Sr2Ag2Ga (C2/c) by optB88-vdW -> near-Fermi-level density of states (DOS, window half-width ≈ 0.2 eV) 0.622 states/eV per atom
InHf$_{5}$ (P4/mmm) by GGA-PBEsol -> near-Fermi-level density of states (DOS, window half-width ≈ 0.2 eV) 1.153 states/eV per atom, polycrystalline shear modulus in the Voigt-Reuss-Hill approximation 50.64 GPa, aggregate Young's modulus Y (VRH) 130.9 GPa, elastic stiffness constant C$_{11}$ 190.9 GPa, elastic stiffness constant C$_{12}$ 41.64 GPa, elastic stiffness constant C$_{13}$ 79.09 GPa
ZnPt$_{4}$Co (P4/mmm) by TASK -> near-Fermi-level density of states (DOS, window half-width ≈ 0.2 eV) 0.562 states/eV per atom, electron spin polarization in an energy window around E$_{F}$ -44.11 %, largest single-site spin moment (m$_{max}$) 2.295 Bohr magnetons
MgHfPtZn (F-43m), (110) surface, 6.8 Å film by HSE06 -> near-Fermi-level density of states (DOS, window half-width ≈ 0.2 eV) 0.478 states/eV per atom
Ti6Ir5 (Cmmm), (010) surface, 19.0 Å film by GGA-PBEsol -> near-Fermi-level density of states (DOS, window half-width ≈ 0.2 eV) 0.761 states/eV per atom
(001) AuPdMg$_{3}$ surface (Cmcm), 9.4 Å film by HSE06 -> near-Fermi-level density of states (DOS, window half-width ≈ 0.2 eV) 0.274 states/eV per atom
PrGeSi (Imma) by r²SCAN (remark: doubtful: it relaxed to a cell whose proportions differ from the given one's by over 8%) -> near-Fermi-level density of states (DOS, window half-width ≈ 0.2 eV) 1.015 states/eV per atom, electron spin polarization in an energy window around E$_{F}$ 54.13 %, largest single-site spin moment (m$_{max}$) 2.071 Bohr magnetons
(010) RuSr$_{2}$KO$_{5}$ surface (Immm), 9.1 Å film by GGA-PBEsol (remark: not the ground state) -> near-Fermi-level density of states (DOS, window half-width ≈ 0.2 eV) 0.469 states/eV per atom, electron spin polarization in an energy window around E$_{F}$ 18.44 %, largest single-site spin moment (m$_{max}$) 0.860 Bohr magnetons